SiGeO4 [P1], (100) in-plane biaxial strain of +0.5% by rigid-ion Morse (force field) → volume 13.5 Å³/atom
MgCu4Zn2Ga intermetallic [P4/mmm] by optPBE-vdW → formation energy -0.09 eV/atom
lanthanum tin selenide (La2SnSe4) [C2/m] by HISS+SOC → calculated band gap 1.72 eV
FeCo3Ni2 intermetallic [P2/m] by PET-OMat-S (machine-learned potential) → formation energy 0.00 eV/atom
vanadium cobalt telluride (VCo3Te4) [P-43m] by hybrid DFT (HSE06) → volume 21.5 Å³/atom
barium magnesium phosphide (BaMg2P2) [I4/mmm] by DFT (r2SCAN) → lowest optical phonon at the zone centre (negative if imaginary) 57.22 cm⁻¹, mean lattice thermal conductivity at 300 K 4.213 W/(m K), lattice thermal conductivity across the c axis at 300 K 5.310 W/(m K), mean lattice thermal conductivity at 300 K with a single isotope of each element 4.322 W/(m K)
Zr4Si2CN [P-3m1] by HISS → calculated band gap 0.00 eV
silver cadmium thallium selenide (AgCd2TlSe4) [I-42m] by PET-OMAD-S (machine-learned potential) → elastic constant C44 22.68 GPa, Poisson's ratio (Hill average) 0.357, longitudinal speed of sound in a polycrystal 3.341 km/s, transverse speed of sound in a polycrystal 1.574 km/s, elastic Debye temperature 173.2 K
Ti2ZnSn intermetallic [P4/mmm] by DFT-PBEsol → lowest optical phonon at the zone centre (negative if imaginary) 102.2 cm⁻¹, resistivity from phonons at 300 K (in the basal plane) 35.14 μΩ cm, resistivity from phonons at 300 K (along c) 59.47 μΩ cm, electron-phonon coupling constant λ 0.467, electrons' mean free path at 300 K 3.127 nm
YZrIr2Al intermetallic [I-4m2], -2.4% axial strain in the [001] direction by vdW-DF-cx (remark: doubtful) → energy relative to the unstrained cell 5.069 meV/atom
Mg2TaCu intermetallic [I4/mmm] by EAM (force field) → bulk modulus 76 GPa
NiZnAl4 intermetallic [I41/amd] by DFT-PBEsol → volume 15.9 Å³/atom